reaction Ru(chd)(CO)3* → Ru(CO)3* + chd* on Ru(0001) precovered with 5.0 O per nm², 1.59 nm² cell, chd: 1,3-cyclohexadiene / harmonic transition-state theory on r2SCAN+rVV10//rev-vdW-DF2 (remark: the same calculation in rev-vdW-DF2 missed its lab check on clean surfaces' barriers; the path may rise further; only an estimate, as no saddle converged; may be too fast, as any rise to the separated fragments isn't counted) / log10 of the forward rate constant in s⁻¹ (200 °C): -18.8 / log10 of the forward rate constant in s⁻¹ (300 °C): -12.9 / log10 of the forward rate constant in s⁻¹ (400 °C): -8.7